Computed values

At the PET-OMAD-S (machine-learned potential) level, Ta3Zr3CN2 in P3m1 shows a second-order elastic constant C44 of 71.34 GPa, a ν (Hill average) of 0.307, a polycrystalline P-wave velocity of 5.272 km/s, a shear sound speed (polycrystalline) of 2.780 km/s and a ΘD (elastic) of 379.3 K.

According to DFT-HSE06, rock-salt tantalum monoxide (lattice parameters set to TaC values) (remark: without LO-TO splitting) has a highest Γ-point phonon frequency of 235 cm^-1.

According to DFT-PBEsol, RbKAgSb in Ama2 has a formation energy from the elements of -0.36 eV per atom.

According to DFT-PBEsol, Na2MnGeS4 in I-4 has a magnetic moment per atom of 0.00 μB per atom.

According to DFT-r2SCAN, ZnHgSeTe in P3m1 (+1.5% (001) biaxial strain) has an atomic volume of 29.5 Å³ per atom.

According to DFT-r2SCAN, Zn2GeSiSbAs3 in P1 has a mean Sb–neighbor distance (4 nearest neighbors) of 2.592 Å.

According to r2SCAN+D3(BJ), BeZn3Te4 in P-4m2 has a min. optical phonon freq. at Γ (imag. as negative) of 50.70 cm^-1, a mean clamped-ion dielectric constant of 7.584, an orientationally averaged refractive index in the long-wavelength limit of 2.754 and an optical birefringence (extraordinary minus ordinary) of 0.006.

At the DFT-PBEsol level, BaGa4Si3 in P4/mmm (lattice parameters set to BaGa4Al3 values) shows a resistivity ρ at 300 K of 27.2 μΩ cm.